Calculated properties

crystal	system	method	position of the slab's highest filled level on the vacuum scale following the reaction and release of any volatile product [eV]	slab ε_LUMO referenced to the vacuum level (after the step, any evolved gas removed) [eV]	net change over the step in the simulation cell's out-of-plane dipole (positive outwards, initial surface to final surface, any gas-phase product removed) [e Å]
α-cristobalite SiO2(101) with 4.9 single silanols per nm²	reaction O-AlCl2* + H2 → O-AlHCl* + HCl (co-reactant's ligand exchange; following O-H* + AlCl3 → O-AlCl2* + HCl; the grafted Al is bonded to one O and one OH of the surface), 1.63 nm² cell	r²SCAN+rVV10	-7.91	-1.80	0.12